Calculated properties

* dissociation of adsorbed CH$_{3}$OH into adsorbed CH$_{2}$OH and H on O-precovered Ru(0001) (5.9 O atoms per nm²), A = 1.02 nm²: RPBE//rev-vdW-DF2 (remark: the barrier may be too high, as the path starts above the reactants' lowest state; any barrier to entering the layer is left out) energy of the transition state relative to the gas-phase reactant 0.91 eV
* elementary step HCHO* → CH$_{2}$* + O* on PF$_{3}$-covered Ir(111) with 2.9 preadsorbed PF$_{3}$ per nm², A = 1.03 nm²: rev-vdW-DF2 (remark: this method missed its lab check on clean surfaces' barriers; any barrier to entering the layer is left out) energy of the transition state relative to the gas-phase reactant -0.04 eV
* dissociation of adsorbed N$_{2}$H$_{4}$ into adsorbed NH$_{2}$NH and H on F-precovered Rh(111) (11.9 F atoms per nm²), A = 1.01 nm²: RPBE//rev-vdW-DF2 (remark: a lower path, on which other bonds change too, may exist; any barrier to entering the layer is left out) energy of the transition state relative to the gas-phase reactant 0.62 eV
* dissociation of adsorbed MoF$_{5}$ into adsorbed MoF$_{4}$ and F on Si-precovered Mo(110) (10.7 Si atoms per nm²), A = 1.12 nm²: rev-vdW-DF2 (remark: this method missed its lab check on clean surfaces' barriers) energy of the transition state relative to the gas-phase reactant -2.41 eV, energy of the transition state less that on the clean surface, both relative to the gas 1.50 eV